compound & space group & case & method & result \\
\hline
monoclinic titanium molybdenum tantalum carbide (TiMoTaC₃) & C2/m & - & RPA@r2SCAN & E_f -0.57 eV/atom \\
MnCo4Ni & P2/m & on the lattice of MnCo4Pd & vdW-DF-cx & net spin moment 1.78 Bohr magnetons per atom \\
CrSn2O6 & P42/mnm & - & PET-OMat-S (machine-learned potential) & shear modulus (VRH average) 59.22 GPa; Hill Young's modulus E_H 160.4 GPa; stiffness matrix element C11 204.0 GPa; stiffness matrix element C12 181.9 GPa; stiffness matrix element C13 131.5 GPa; stiffness matrix element C33 370.5 GPa \\
hexagonal hafnium zinc gallium nitride (Hf₄ZnGaN₂) & P-6m2 & - & PET-OMat-S (machine-learned potential) & volume 15.7 Å³/atom \\
rhombohedral Hf₂MnCo₃ intermetallic & R-3m & biaxially strained by -0.5% in the (0001) plane & OFR2 & density of states within about 0.2 eV of the Fermi energy 1.117 states/eV per atom; spin polarisation near the Fermi level -4.01 %; largest atomic spin magnetic moment 2.274 μ_B \\
cubic beryllium mercury sulfide (Be₃HgS₄) & P-43m & - & SCAN & E_f -0.89 eV/atom \\
FeN3O3Br & P63mc & at 1 GPa & HSE06+D3 & volume 16.9 Å³/atom \\
hexagonal manganese cobalt phosphide (MnCoP) & P-62m & cell parameters taken from MnRhP & r2SCAN & density of states within about 0.2 eV of the Fermi energy 0.520 states/eV per atom; spin polarisation near the Fermi level -4.16 %; shear modulus (VRH average) 48.86 GPa; Hill Young's modulus E_H 110.8 GPa; stiffness matrix element C11 106.2 GPa; stiffness matrix element C12 -10.08 GPa \\
orthorhombic BaSr₂Hg₄ intermetallic & Immm & - & HSE06 & E_f -0.54 eV/atom \\
monoclinic Pd₄Ag₅ intermetallic & C2/m & biaxially strained by +1.5% in the (001) plane & r2SCAN & unit cell dimension a 9.053 angstrom; lattice parameter b 4.099 angstrom; lattice constant c 8.416 angstrom; ρ 10.88 g cm⁻³; average nearest-neighbor distance 2.797 angstrom; minimum first-shell distance around Ag 2.780 angstrom \\
Cd2Ge3O8 & C2/m & +2.4% uniaxial strain along [100] & RS-DDH & calculated E_g (direct) 4.128 eV \\
orthorhombic BiSbOS₂ & Cmc2₁ & - & r2SCAN & calculated energy gap 1.15 eV \\